We ran DFT-r2SCAN on La2Pt3Ga2 (Cmcm) and found that its ε_2^inter(0.5 eV) is 92, its ε_2^inter(0.75 eV) is 47, its ε_2^inter(1 eV) is 31, its ε_2^inter(1.25 eV) is 24, its ε_2^inter(1.5 eV) is 18 and its ε_2^inter(2 eV) is 14. When Y4Ni4In (C2/m) is calculated with DFT-r2SCAN, the volume per atom is 20.1 Å3/atom.